AlHCl* → AlH* + Cl* on η2-CuAl(001) (Al/Cu-terminated, axis convention b < c < a) by harmonic transition-state theory on r2SCAN+rVV10//rev-vdW-DF2 (remark: the same calculation in rev-vdW-DF2 missed its lab check on barriers; the saddle has no imaginary mode on a rigid slab) => log10(kf/s⁻¹) at 200 °C 7.6, log10(kf/s⁻¹) at 300 °C 8.4, log10(kf/s⁻¹) at 400 °C 8.9, common logarithm of the rate constant of the back reaction in s⁻¹ per site, at 300 °C and unit coverages 8.1
reaction Ru(CH2CHCHCH2)(PhEt)* + O* → Ru(CH2CHCHCH)(PhEt)* + OH* on Ru(10-11), PhEt: ethylbenzene by harmonic transition-state theory on RPBE//rev-vdW-DF2 (remark: an adsorbate's ring lies on the surface, and has nearly left its metal) => common logarithm of the rate constant of the forward reaction in s⁻¹ per site, at 200 °C and unit coverages -2.4, common logarithm of the rate constant of the forward reaction in s⁻¹ per site, at 300 °C and unit coverages 0.4, common logarithm of the rate constant of the forward reaction in s⁻¹ per site, at 400 °C and unit coverages 2.3
reaction Zr(CH3)* + H* → Zr* + CH4* on Al-terminated D023-ZrAl3(110) by harmonic transition-state theory on optB88-vdW//rev-vdW-DF2 (remark: the same calculation in rev-vdW-DF2 missed its lab check on barriers; the saddle is only one stage's, and another may be higher; a lower minimum lies just before the saddle; DFT didn't follow the whole path) => common logarithm of the rate constant of the forward reaction in s⁻¹ per site, at 200 °C and unit coverages 5.7, common logarithm of the rate constant of the forward reaction in s⁻¹ per site, at 300 °C and unit coverages 6.8, common logarithm of the rate constant of the forward reaction in s⁻¹ per site, at 400 °C and unit coverages 7.5
reaction Ti(CH3CH(CH3)O)4* → Ti(CH3CH(CH2)O)(CH3CH(CH3)O)3* + H* on Si/Ti-terminated C54-TiSi2(131) (axes a < b < c) by harmonic transition-state theory on optB88-vdW//rev-vdW-DF2 (remark: the same calculation in rev-vdW-DF2 missed its lab check on barriers) => log10(kf/s⁻¹) at 200 °C -2.0, log10(kf/s⁻¹) at 300 °C 0.4, log10(kf/s⁻¹) at 400 °C 2.2, common logarithm of the rate constant of the back reaction in s⁻¹ per site, at 300 °C and unit coverages 3.4, log10 of the reaction probability per gas-surface collision at 300 °C 0.0
PF3(ads) → PF2(ads) + F(ads) on tetragonal MoSi2(110) (Mo/Si termination) by harmonic transition-state theory on rev-vdW-DF2 (remark: this method missed its lab check on barriers) => log10(kf/s⁻¹) at 200 °C 4.6, log10(kf/s⁻¹) at 300 °C 6.0, log10(kf/s⁻¹) at 400 °C 6.9, common logarithm of the rate constant of the back reaction in s⁻¹ per site, at 300 °C and unit coverages 8.0, log10 of the reaction probability per gas-surface collision at 300 °C 0.0
reaction SiH3Cl* → SiH2Cl* + H* on Si-terminated PtSi(011) (axes b < a < c) precovered with 3.8 CH2CHCH2 per nm², slab area 1.58 × 10⁻¹⁴ cm² per cell by harmonic transition-state theory on RPBE//rev-vdW-DF2 (remark: the reactant is unbound in this method, so this means little) => log10(kf/s⁻¹) at 200 °C 3.9, log10(kf/s⁻¹) at 300 °C 5.2, log10(kf/s⁻¹) at 400 °C 6.1
step SiH4* + Cl* → SiH3* + HCl* on Mo(321) with a preadsorbed Cl coverage of 7.2 nm⁻², slab area 1.11 × 10⁻¹⁴ cm² per cell by harmonic transition-state theory on optB88-vdW//rev-vdW-DF2 (remark: the same calculation in rev-vdW-DF2 missed its lab check on clean surfaces' barriers; an adsorbed state may be short-lived; it may split as it lands; the barrier may be far too high, as the path may not begin at the reactant's lowest pose; the layer rearranges into a higher form than its reference, and a lower one may exist; the path's real top is probably higher; a lower path, on which other bonds change too, may exist; only an estimate, as no saddle converged) => common logarithm of the rate constant of the forward reaction in s⁻¹ per site, at 200 °C and unit coverages -20.6, common logarithm of the rate constant of the forward reaction in s⁻¹ per site, at 300 °C and unit coverages -14.8, common logarithm of the rate constant of the forward reaction in s⁻¹ per site, at 400 °C and unit coverages -10.6
CH3CH2I* → CH3CHI* + H* on Rh(111) already carrying 9.9 × 10¹⁴ CO/cm², slab area 1.01 × 10⁻¹⁴ cm² per cell by harmonic transition-state theory on RPBE//rev-vdW-DF2 (remark: the reactant is unbound in this method, so this means little) => log10(kf/s⁻¹) at 200 °C -5.7, log10(kf/s⁻¹) at 300 °C -2.6, log10(kf/s⁻¹) at 400 °C -0.4
reaction SiH3N(CH3)2* → SiH2N(CH3)2* + H* on Si-terminated NiSi2(111) precovered with 7.8 CO per nm², slab area 1.15 × 10⁻¹⁴ cm² per cell by harmonic transition-state theory on RPBE//rev-vdW-DF2 (remark: the surface itself rearranges; an adsorbed state may be short-lived; the layer has a lower arrangement that the search missed; the layer is metastable; may be too fast, as any rise to the separated fragments isn't counted; the reactant is unbound in this method, so this means little) => log10(kf/s⁻¹) at 200 °C 1.8, log10(kf/s⁻¹) at 300 °C 3.7, log10(kf/s⁻¹) at 400 °C 5.1
reaction HfCp2NCl* + H* → HfCp2N* + HCl* on Hf/N-terminated HfN(100) by harmonic transition-state theory on rev-vdW-DF2 (remark: this method missed its lab check on barriers; a much lower path may exist; only an estimate, as no saddle converged; a reactant or product has no intact minimum) => common logarithm of the rate constant of the forward reaction in s⁻¹ per site, at 200 °C and unit coverages -22.6, common logarithm of the rate constant of the forward reaction in s⁻¹ per site, at 300 °C and unit coverages -16.3, common logarithm of the rate constant of the forward reaction in s⁻¹ per site, at 400 °C and unit coverages -11.8
dissociation of adsorbed Ti(CH3)Cl3 into adsorbed Ti(CH3)Cl2 and Cl on the N/Ti-terminated TiN(100) surface by harmonic transition-state theory on rev-vdW-DF2 (remark: this method missed its lab check on barriers) => log10(kf/s⁻¹) at 200 °C 2.1, log10(kf/s⁻¹) at 300 °C 4.1, log10(kf/s⁻¹) at 400 °C 5.5, common logarithm of the rate constant of the back reaction in s⁻¹ per site, at 300 °C and unit coverages 10.3, log10 of the reaction probability per gas-surface collision at 300 °C 0.0
reaction AlH(EtCp)* → AlH* + (EtCp)* on Al/Co-terminated CoAl(110) by harmonic transition-state theory on r2SCAN+rVV10//rev-vdW-DF2 (remark: the same calculation in rev-vdW-DF2 missed its lab check on barriers; an adsorbate's ring lies on the surface, and has nearly left its metal; the energy of spin polarization is rev-vdW-DF2's; no saddle, and the path may rise further; the slab's lower magnetic state isn't used) => log10(kf/s⁻¹) at 200 °C 3.5, log10(kf/s⁻¹) at 300 °C 5.2, log10(kf/s⁻¹) at 400 °C 6.4
reaction CH4* → CH3* + H* on Al-terminated γ-TiAl(110) precovered with 4.4 Al(CH3) per nm², slab area 1.37 × 10⁻¹⁴ cm² per cell by harmonic transition-state theory on rev-vdW-DF2 (remark: this method missed its lab check on clean surfaces' barriers) => log10(kf/s⁻¹) at 200 °C -7.0, log10(kf/s⁻¹) at 300 °C -3.9, log10(kf/s⁻¹) at 400 °C -1.8, common logarithm of the rate constant of the back reaction in s⁻¹ per site, at 300 °C and unit coverages 2.8, log10 of the reactive sticking coefficient at 300 °C, neglecting site blocking by the layer -15.6
the reaction Si2H6* → SiH3SiH2* + H* on Ni/Si-terminated NiSi(111) precovered with 1.9 Me-amd per nm², 1.54 nm² cell, Me-amd: N,N'-dimethylacetamidinate by harmonic transition-state theory on RPBE//rev-vdW-DF2 (remark: an adsorbed state may be short-lived; the layer rearranges into a higher form than its reference, and a lower one may exist; the search may have missed a lower arrangement of the layer; getting through the layer probably has a higher barrier; the reactant is unbound in this method, so this means little) => log10(kf/s⁻¹) at 200 °C 9.3, log10(kf/s⁻¹) at 300 °C 9.7, log10(kf/s⁻¹) at 400 °C 9.9
SiF2N(CH3)2* → N(CH3)2* + SiF2* on Si/Ti-terminated Ti5Si3(0001) by harmonic transition-state theory on RPBE//rev-vdW-DF2 (remark: the program warned about an electronic state; the barrier may be too low, as DFT didn't follow the whole path) => log10(kf/s⁻¹) at 200 °C -0.1, log10(kf/s⁻¹) at 300 °C 2.2, log10(kf/s⁻¹) at 400 °C 3.9, common logarithm of the rate constant of the back reaction in s⁻¹ per site, at 300 °C and unit coverages 5.4
reaction Ni(dmap)2* → Ni(CH3N(CH3)CH2C(CH3)O)(dmap)* + H* on Al/Ni-terminated NiAl(110) precovered with 4.9 Al(CH3) per nm², 1.64 nm² cell, dmap: 1-dimethylamino-2-propoxide by harmonic transition-state theory on r2SCAN+rVV10//rev-vdW-DF2 (remark: the same calculation in rev-vdW-DF2 missed its lab check on clean surfaces' barriers; the layer rearranges into a higher form than its reference, and a lower one may exist; an adsorbed state may be short-lived; the barrier may be too high, as the path starts above the reactants' lowest state) => log10(kf/s⁻¹) at 200 °C 3.2, log10(kf/s⁻¹) at 300 °C 5.1, log10(kf/s⁻¹) at 400 °C 6.5
dissociation of adsorbed SiI3OH into adsorbed SiI3 and OH on the Si-terminated Mo5Si3(110) surface by harmonic transition-state theory on optB88-vdW//rev-vdW-DF2 (remark: the same calculation in rev-vdW-DF2 missed its lab check on barriers; an adsorbed state has a lower form, perhaps behind a barrier; the path may rise further; only an estimate, as no saddle converged) => log10(kf/s⁻¹) at 200 °C 10.6, log10(kf/s⁻¹) at 300 °C 11.0, log10(kf/s⁻¹) at 400 °C 11.3
reaction Mo((CH3)3CNH2)((CH3)3CN)(NH)* → Mo((CH3)3CN)(NH)* + (CH3)3CNH2* on Mo/N-terminated β-Mo2N(001) by harmonic transition-state theory on r2SCAN+rVV10//rev-vdW-DF2 (remark: the same calculation in rev-vdW-DF2 missed its lab check on barriers) => log10(kf/s⁻¹) at 200 °C 8.6, log10(kf/s⁻¹) at 300 °C 9.6, log10(kf/s⁻¹) at 400 °C 10.4
reaction HI* → H* + I* on Ir(111) precovered with 3.1 acac per nm², 1.61 nm² cell, acac: acetylacetonate by harmonic transition-state theory on optB88-vdW//rev-vdW-DF2 (remark: the same calculation in rev-vdW-DF2 missed its lab check on clean surfaces' barriers; the layer has a lower arrangement that the search missed; the barrier may be far too high, as the path may not begin at the reactant's lowest pose; the layer rearranges into a higher form than its reference, and a lower one may exist; the search may have missed a lower arrangement of the layer; the saddle is mainly another motion than the bond's breaking) => log10(kf/s⁻¹) at 200 °C 4.6, log10(kf/s⁻¹) at 300 °C 6.0, log10(kf/s⁻¹) at 400 °C 6.9, log10 of the reactive sticking coefficient at 300 °C, neglecting site blocking by the layer -5.9
the reaction TaI5* + Si* → TaI4* + SiI* on Si-terminated TaSi2(10-12) precovered with 11.8 Si per nm², 1.53 nm² cell by harmonic transition-state theory on optB88-vdW//rev-vdW-DF2 (remark: the same calculation in rev-vdW-DF2 missed its lab check on clean surfaces' barriers; an adsorbed state may be short-lived; the surface itself rearranges; the barrier may be too high, as the path starts above the reactants' lowest state; may be too fast, as any rise to the separated fragments isn't counted) => common logarithm of the rate constant of the forward reaction in s⁻¹ per site, at 200 °C and unit coverages 3.7, common logarithm of the rate constant of the forward reaction in s⁻¹ per site, at 300 °C and unit coverages 5.2, common logarithm of the rate constant of the forward reaction in s⁻¹ per site, at 400 °C and unit coverages 6.3
the reaction CH3CH(CH3)NC(CH)NCH(CH3)CH3* → CH3CH(CH3)NC(C)NCH(CH3)CH3* + H* on Co/Si-terminated CoSi2(110) by harmonic transition-state theory on optB88-vdW//rev-vdW-DF2 (remark: the same calculation in rev-vdW-DF2 missed its lab check on barriers) => log10(kf/s⁻¹) at 200 °C 9.6, log10(kf/s⁻¹) at 300 °C 10.2, log10(kf/s⁻¹) at 400 °C 10.7, common logarithm of the rate constant of the back reaction in s⁻¹ per site, at 300 °C and unit coverages 9.5
scission of chemisorbed Ru(OH) into adsorbed Ru and adsorbed OH on Al/Ru-terminated RuAl(110) by harmonic transition-state theory on r2SCAN+rVV10//rev-vdW-DF2 (remark: the same calculation in rev-vdW-DF2 missed its lab check on barriers; the slab's lower magnetic state isn't used) => log10(kf/s⁻¹) at 200 °C 6.1, log10(kf/s⁻¹) at 300 °C 7.1, log10(kf/s⁻¹) at 400 °C 7.8, common logarithm of the rate constant of the back reaction in s⁻¹ per site, at 300 °C and unit coverages 8.5
SiCl4* → SiCl3* + Cl* on the Ni-terminated δ-Ni2Si(100) surface (b < a < c setting) with 15.3 Si/nm² preadsorbed, slab area 1.05 × 10⁻¹⁴ cm² per cell by harmonic transition-state theory on rev-vdW-DF2 (remark: this method missed its lab check on clean surfaces' barriers) => log10(kf/s⁻¹) at 200 °C 5.0, log10(kf/s⁻¹) at 300 °C 6.3, log10(kf/s⁻¹) at 400 °C 7.2, common logarithm of the rate constant of the back reaction in s⁻¹ per site, at 300 °C and unit coverages -1.4, log10 of the reaction probability per gas-surface collision at 300 °C -5.7
elementary step C2H2* → CHC* + H* on the Al/Cu-terminated θ-CuAl2(101) surface by harmonic transition-state theory on optB88-vdW//rev-vdW-DF2 (remark: the same calculation in rev-vdW-DF2 missed its lab check on barriers) => log10(kf/s⁻¹) at 200 °C -3.9, log10(kf/s⁻¹) at 300 °C -0.8, log10(kf/s⁻¹) at 400 °C 1.3, common logarithm of the rate constant of the back reaction in s⁻¹ per site, at 300 °C and unit coverages 4.3, log10 of the reaction probability per gas-surface collision at 300 °C -0.7